Calculated properties

WRu12 (Im-3), manganese replacing ruthenium, 1 in every 24 substituted
functional: DFT (PBEsol)
electronic DOS in a window of about ±0.4 eV centered on the Fermi energy: 1.105 states/eV per atom
spin polarisation of the electronic states near the Fermi level: 0.15 %
net spin magnetisation per cell: 1.983 Bohr magnetons
highest spin moment of any atom: 2.098 Bohr magnetons

Nb10Ga6C (P-31m), vanadium replacing niobium (site 1 of 3), 1 in every 30 substituted
functional: HISS
electronic DOS in a window of about ±0.4 eV centered on the Fermi energy: 0.412 states/eV per atom

Sc2Rh5CuB2 (P4/mbm), neutral scandium-on-rhodium antisite (4-fold site), supercell size: 40 atoms
functional: DFT (PBEsol)
electronic DOS in a window of about ±0.4 eV centered on the Fermi energy: 0.465 states/eV per atom

SrRhSn (P4/nmm), neutral Sn vacancy, 24-atom cell
functional: HSE06 hybrid DFT
electronic DOS in a window of about ±0.4 eV centered on the Fermi energy: 0.550 states/eV per atom

Ca3In4Ge2 (P31m), neutral indium vacancy defect (12-fold site), supercell size: 27 atoms
functional: DFT (PBEsol)
electronic DOS in a window of about ±0.4 eV centered on the Fermi energy: 0.336 states/eV per atom

ZrNbSe2Te2 (P2/m)
functional: rVV10
electronic DOS in a window of about ±0.4 eV centered on the Fermi energy: 0.577 states/eV per atom

IrNi3 (P4/mmm), indium replacing iridium, 1 in every 8 substituted
functional: DFT (PBEsol)
electronic DOS in a window of about ±0.4 eV centered on the Fermi energy: 1.667 states/eV per atom
spin polarisation of the electronic states near the Fermi level: -17.71 %
net spin magnetisation per cell: 7.332 Bohr magnetons
highest spin moment of any atom: 0.550 Bohr magnetons

MgRuAs (Pnma)
functional: r2SCAN-L
electronic DOS in a window of about ±0.4 eV centered on the Fermi energy: 0.445 states/eV per atom

HfGe2 (C2/c), Sn substituting for Ge (8-fold site), 1 in 20
functional: r2SCAN meta-GGA
electronic DOS in a window of about ±0.4 eV centered on the Fermi energy: 0.269 states/eV per atom

Ag7In6 (R-3m)
functional: BEEF-vdW
remark: doubtful
electronic DOS in a window of about ±0.4 eV centered on the Fermi energy: 0.347 states/eV per atom

Fe11Si5 (Pm-3m)
functional: HSE06 hybrid DFT
electronic DOS in a window of about ±0.4 eV centered on the Fermi energy: 0.406 states/eV per atom
spin polarisation of the electronic states near the Fermi level: -46.51 %
highest spin moment of any atom: 3.081 Bohr magnetons

MgMoPd6 (P4/mmm)
functional: DFT (PBEsol)
electronic DOS in a window of about ±0.4 eV centered on the Fermi energy: 0.592 states/eV per atom

CuZr2Sb3 (P-4m2)
functional: DFT-LDA
electronic DOS in a window of about ±0.4 eV centered on the Fermi energy: 0.537 states/eV per atom

Ca2Cu3O5 (Cmmm), Y substituting for Ca, 1 in 8
functional: r2SCAN+D3(BJ)
electronic DOS in a window of about ±0.4 eV centered on the Fermi energy: 0.238 states/eV per atom

famatinite-type Cu3AsSe4, lithium replacing copper (site 2 of 2), 1 in every 12 substituted
functional: r2SCAN meta-GGA
electronic DOS in a window of about ±0.4 eV centered on the Fermi energy: 0.321 states/eV per atom

Ni2AuSn4 (R-3m), arsenic replacing gold, 1 in every 4 substituted
functional: r2SCAN+SOC
electronic DOS in a window of about ±0.4 eV centered on the Fermi energy: 0.366 states/eV per atom